At the TASK level, Fr2Ag3Cl5 (C2/m) (remark: doubtful) shows a hole mass (harmonic mean over directions) of 4.743 m_e. At the r2SCAN meta-GGA level, Ga6AlP3As4 (R3m) shows a hole mass (harmonic mean over directions) of 0.210 m_e. At the DFT (PBEsol) level, Sr2AuAs (R3m) (remark: doubtful: the gap is so narrow that the bands may be inverted) shows a hole mass (harmonic mean over directions) of 1.293 m_e. At the DFT-LDA level, ordered Mg0.2Cd0.8Se0.2Te0.8 (Imm2) shows a hole mass (harmonic mean over directions) of 0.165 m_e. At the DFT-LDA level, PtN2O2 (R-3m) (remark: doubtful: it relaxed to a cell whose proportions differ from the given one's by over 8%) shows a hole mass (harmonic mean over directions) of 4.123 m_e, an elastic constant C11 of 225.2 GPa, an elastic constant C12 of 61.32 GPa, an elastic constant C13 of 14.82 GPa and an elastic constant C33 of 27.20 GPa. According to TASK, MgCu2Te2 (R-3m) has a hole mass (harmonic mean over directions) of 0.411 m_e. According to SOGGA, Cd4SrO5 (I4/m) (remark: doubtful: the gap is so narrow that the bands may be inverted) has a hole mass (harmonic mean over directions) of 1.222 m_e. According to r2SCAN+rVV10, Cu2MgSiS4 (Pc) (remark: doubtful) has a hole mass (harmonic mean over directions) of 1.006 m_e. At the r2SCAN+SOC level, RbB3S5 (P1) (remark: doubtful) shows a hole mass (harmonic mean over directions) of 2.738 m_e. At the r2SCAN+D3(BJ)-ATM level, ordered Cs1.5K0.5AuP (Pm) shows a hole mass (harmonic mean over directions) of 1.339 m_e. According to DFT (PBEsol), CsYIn2I6 (R3) has a hole mass (harmonic mean over directions) of 0.594 m_e, a shear modulus (Hill average) of 1.71 GPa, a Young's modulus (Hill average) of 4.87 GPa, an elastic constant C11 of 13.86 GPa, an elastic constant C12 of 12.62 GPa and an elastic constant C13 of 9.35 GPa. According to PBEsol+D3(BJ), BaO4Br2 (Ccce) (remark: doubtful: it relaxed to a cell whose proportions differ from the given one's by over 8%) has a hole mass (harmonic mean over directions) of 1.829 m_e. According to r2SCAN meta-GGA, CsAuMnTe2 (Cmme) (remark: not the ground state; doubtful) has a hole mass (harmonic mean over directions) of 0.988 m_e. At the SG4 level, ordered MgS0.8Se0.2 (I4/mmm) shows a hole mass (harmonic mean over directions) of 0.456 m_e. According to DFT (PBEsol), FrBiCl6 (R-3) (remark: doubtful) has a hole mass (harmonic mean over directions) of 3.065 m_e. At the r2SCAN-L level, Ga5Sb3Se3 (Pmm2) shows a hole mass (harmonic mean over directions) of 0.220 m_e. At the DFT (PBEsol) level, CaAlBiO (P63mc) shows a hole mass (harmonic mean over directions) of 0.182 m_e, a shear modulus (Hill average) of 29.55 GPa, a Young's modulus (Hill average) of 74.27 GPa, an elastic constant C11 of 100.9 GPa and an elastic constant C12 of 39.70 GPa. According to r2SCAN meta-GGA, CsK2YNb2O8 (P-3m1) (remark: doubtful) has a hole mass (harmonic mean over directions) of 3.914 m_e. At the DFT (PBEsol) level, ordered Cs0.5Rb0.5AuClF2 (Cm) (remark: doubtful) shows a hole mass (harmonic mean over directions) of 3.109 m_e. At the LMBJ level, ordered LiMg0.5Hg0.5N (R3m) shows a hole mass (harmonic mean over directions) of 0.543 m_e. According to DFT (PBEsol), ordered NaMgAs0.5Sb0.5 (P4mm) has a hole mass (harmonic mean over directions) of 0.434 m_e, a shear modulus (Hill average) of 18.54 GPa, a Young's modulus (Hill average) of 46.54 GPa, an elastic constant C11 of 71.08 GPa and an elastic constant C12 of 6.75 GPa. At the DFT (PBEsol) level, RbBeBr3 (Cmc21) shows a hole mass (harmonic mean over directions) of 1.452 m_e and a highest zone-centre vibration of the computed cell of 543.6 cm⁻¹. According to DFT (PBEsol), HfGeO4 (I41/amd) has a hole mass (harmonic mean over directions) of 2.378 m_e, a shear modulus (Hill average) of 89.65 GPa, a Young's modulus (Hill average) of 235.8 GPa, an elastic constant C11 of 374.6 GPa, an elastic constant C12 of 80.58 GPa and an elastic constant C13 of 143.2 GPa. At the r2SCAN meta-GGA level, Cd2Al2O5 (Ima2) (remark: doubtful) shows a hole mass (harmonic mean over directions) of 2.135 m_e.